Computed values

Ba2N (P-6m2) by rev-vdW-DF2 => ρ 4.75 g/cm³, energy relative to competing phases 154 meV/atom, DOS at EF 0.62 per eV per atom
Al1 Rh4 Zn3 (Im3̄m, cubic) by phonons alone in PBEsol, at 300 K => electron mean free path at 300 K 21.0 nm
Bi1 La2 O2 (I4/mmm, tetragonal) by r2SCAN meta-GGA => compression modulus 64 GPa
(011̄2)-oriented ordered Hf₀.₅Zr₂.₅N₄ surface (R3̄m, rhombohedral) by r2SCAN meta-GGA => surface energy σ 1.25 J m-2
Fe1 Mn15 N1 O34 (P1, triclinic) by r2SCAN+U => average volume per atom 10.8 Å³ per atom
O9 Ta2 Zn4 (P3̄c1, trigonal) by r2SCAN meta-GGA => maximum directional lattice thermal conductivity at 300 K from the Boltzmann transport equation with r2SCAN 3.10 W m⁻¹ K⁻¹, phonon thermal conductivity divided by linear expansion coefficient at 300 K from r2SCAN 0.30 MW/m
Ca2 Hf3 O8 (R3̄m, rhombohedral) by r2SCAN meta-GGA => ΔEf -3.61 eV per atom
Ba11 F1 H24 K1 O3 Os1 Ru3 (Pm, monoclinic) by r2SCAN meta-GGA => average volume per atom 14.6 Å³ per atom
Si3 Zr2 (Pmmn, orthorhombic) by phonons alone in r2SCAN, at 300 K => mean free path of conduction electrons at 300 K with the r2SCAN meta-GGA 10.1 nm
Cl1 Hf2 N2 (P3̄m1, trigonal) by r2SCAN meta-GGA => plasma energy (minimum over polarisation directions) 1.56 eV, median-to-maximum ratio of the plasma frequencies along the three principal axes 1, total solar absorptance of a smooth, flat surface 57 %, luminous transmittance in daylight (10 nm film) 86 %, LSPR quality factor −ε′/ε″ (λ = 633 nm) 0.00, R at 633 nm 32 %
Ga7AsN8 (Cmc21) by r2SCAN+rVV10 => ΔEf -0.56 eV per atom
ordered ZnIn₀.₅Ga₀.₅AsS (Pm, monoclinic) by r2SCAN meta-GGA => shear elastic modulus 35 GPa, elastic modulus 90 GPa
TlYS2 (P63/mmc) by r2SCAN meta-GGA => ρ 5.66 g/cm³, energy relative to competing phases -34 meV/atom, E_coh 4.75 eV per atom
(100)-oriented K2 N3 Re1 surface (Cmcm, orthorhombic) by r2SCAN+rVV10 => surface energy σ 0.31 J m-2
Ag2 Li1 S3 Sb1 Se1 (P2₁/c, monoclinic) by r2SCAN meta-GGA => electronic part of the relative permittivity at the r²SCAN level 6.54
(101)-oriented Sb1 Sc1 Te1 surface (P4/nmm, tetragonal) by r2SCAN meta-GGA => surface energy σ 0.39 J m-2